Calculated properties

| formula | symmetry | case | functional | workfunction [eV] |
|---|---|---|---|---|
| tetragonal TcCoSi₄ | I4/mcm | (102) facet, no spin | r2SCAN | 4.9 |
| tetragonal Cu₆CdFe₂Sn₃S₁₂ | I4̄ | (100) facet | r2SCAN | 5.3 |